Simulation summary

Within r2SCAN, Hf2ZnGa3 (space group Cmmm) is found to have a mean Bader charge (Hf) of 1.20 e, a mean Bader charge (Zn) of -0.33 e and a mean Bader charge (Ga) of -0.69 e. Within r2SCAN, FeNi₃P₂ (space group #72) is found to have a mean Bader charge (Fe) of 0.24 e, a mean Bader charge (Ni) of 0.22 e and a mean Bader charge (P) of -0.45 e. Cu₂Ga₇Y₃ (space group #166) was studied in r2SCAN, where its mean Bader charge (Y) equals 1.49 e, its mean Bader charge (Cu) equals -0.45 e and its mean Bader charge (Ga) equals -0.51 e. Within r2SCAN, AgBa₅Si₂ (space group #140) is found to have a mean Bader charge (Ba) of 0.99 e, a mean Bader charge (Ag) of -1.62 e and a mean Bader charge (Si) of -1.62 e. Ga₄PdRu₃ (space group #47) was studied in r2SCAN, where its mean Bader charge (Ru) equals -0.59 e, its mean Bader charge (Pd) equals -0.56 e and its mean Bader charge (Ga) equals 0.58 e. Within r2SCAN+U, Ca₇Mn₇O₂₂SrTi (space group #8) is found to have a mean Bader charge (Sr) of 1.58 e, a mean Bader charge (Ca) of 1.60 e, a mean Bader charge (Mn) of 1.86 e, a mean Bader charge (Ti) of 2.26 e and a mean Bader charge (O) of -1.28 e. BaCaPd4Sn2 (space group P-6m2) was studied in r2SCAN, where its mean Bader charge (Ba) equals 1.28 e, its mean Bader charge (Ca) equals 1.43 e, its mean Bader charge (Pd) equals -0.76 e and its mean Bader charge (Sn) equals 0.15 e. CGe₂Mn₂Th₂ (space group #12) was studied in r2SCAN, where its mean Bader charge (Th) equals 1.78 e, its mean Bader charge (Mn) equals 0.49 e, its mean Bader charge (Ge) equals -1.35 e and its mean Bader charge (C) equals -1.85 e. CZn₂Zr₄ (space group #227) was studied in r2SCAN, where its mean Bader charge (Zr) equals 1.17 e, its mean Bader charge (Zn) equals -1.24 e and its mean Bader charge (C) equals -2.18 e. MnRu₃Y₂ (space group #194) was studied in r2SCAN, where its mean Bader charge (Y) equals 1.55 e, its mean Bader charge (Mn) equals 0.21 e and its mean Bader charge (Ru) equals -1.10 e. Within r2SCAN, K2ZnCr4O14·2H2O (space group P-1) is found to have a mean Bader charge (K) of 0.91 e, a mean Bader charge (Zn) of 1.48 e, a mean Bader charge (Cr) of 2.19 e, a mean Bader charge (O) of -0.91 e and a mean Bader charge (H) of 0.63 e. In₅Pd₇ (space group #12) was studied in r2SCAN, where its mean Bader charge (Pd) equals -0.49 e and its mean Bader charge (In) equals 0.68 e. Within r2SCAN+rVV10, C₁₇H₁₁NO (space group #2) is found to have a mean Bader charge (C) of 0.10 e, a mean Bader charge (H) of 0.06 e, a mean Bader charge (O) of -1.15 e and a mean Bader charge (N) of -1.28 e. Within r2SCAN, PdZr₃ (space group #63) is found to have a mean Bader charge (Zr) of 0.64 e and a mean Bader charge (Pd) of -1.93 e. Within r2SCAN, Au₂Cs₂K₂O (space group #12) is found to have a mean Bader charge (Cs) of 0.75 e, a mean Bader charge (K) of 0.79 e, a mean Bader charge (Au) of -0.82 e and a mean Bader charge (O) of -1.45 e. Within r2SCAN+rVV10, As₂Mn₂Ra (space group #139) is found to have a mean Bader charge (Ra) of 1.40 e, a mean Bader charge (Mn) of 0.77 e and a mean Bader charge (As) of -1.47 e.